Compound & Space group & System & Method & Closest carbon–arsenic distance, charge state +1 [angstrom] & Closest carbon–arsenic distance, charge state 0 [angstrom] & Closest carbon–arsenic distance, charge state -1 [angstrom] \\
\hline
cubic ordered Ga0.875Al0.125As & F-43m & C(i), ordered alloy & r²SCAN & 1.80 & 1.84 & 1.91 \\